Simulation summary

PtRb4As2 (R-3m) | HSE | density of states within about 0.4 eV of the Fermi level: 0.635 states/eV per atom
Au5Ag7 (Pmm2) | LDA | density of states within about 0.4 eV of the Fermi level: 0.268 states/eV per atom
In2Ni4LaCa (Pmm2), neutral La vacancy, 32-atom cell | r²SCAN | density of states within about 0.4 eV of the Fermi level: 0.765 states/eV per atom
Al4Cu2Fe (I4/mmm), Al-site Si, 1 in 20 | EV93 | density of states within about 0.4 eV of the Fermi level: 0.464 states/eV per atom
AuRh2Ba5 (Fmmm), neutral Rh vacancy (site 2 of 2), 32-atom cell | HSE | density of states within about 0.4 eV of the Fermi level: 0.562 states/eV per atom
TiAl2 (I41/amd), Bi substituting for Ti, 1 in 8 | GGA-PBEsol | density of states within about 0.4 eV of the Fermi level: 0.533 states/eV per atom
Sc4BBi2 (I4/mmm) | GGA-PBEsol | density of states within about 0.4 eV of the Fermi level: 0.619 states/eV per atom
Pd2Nb (Immm), Pd-site Cd, 1 in 18 | HSE | density of states within about 0.4 eV of the Fermi level: 0.464 states/eV per atom
WTa (P-1) | GGA-PBEsol | density of states within about 0.4 eV of the Fermi level: 0.695 states/eV per atom
In6P2As3Sb (P2/m) | GGA-PBEsol | density of states within about 0.4 eV of the Fermi level: 0.465 states/eV per atom | shear modulus (Hill average): 30.76 GPa | Young's modulus (Hill average): 80.66 GPa | Poisson's ratio (Hill average): 0.311 | longitudinal speed of sound in a polycrystal: 4.092 km/s | transverse speed of sound in a polycrystal: 2.142 km/s
Ni3Ge2 (P2/c) | GGA-PBEsol | density of states within about 0.4 eV of the Fermi level: 0.497 states/eV per atom
ordered Sc3PTe1.5S0.5 (P-1), P-site As, 1 in 6 | LDA | density of states within about 0.4 eV of the Fermi level: 0.474 states/eV per atom